DFT results

| compound | case | theory | remark | barrier to pass through the sheet from its physisorption well on the upper side [eV] |
|---|---|---|---|---|
| one N2 molecule on free-standing monolayer h-BN with a ten-atom hole (two fused rings) whose 8 rim atoms each carry one H | the relaxed defect's two sides differ, and one is called the upper | RPBE-D3(0) on r²SCAN+rVV10 geometries | r2SCAN+rVV10 missed its lab check on the few such cases measured; partly strain, at r2SCAN+rVV10's lattice constant | 0.11 |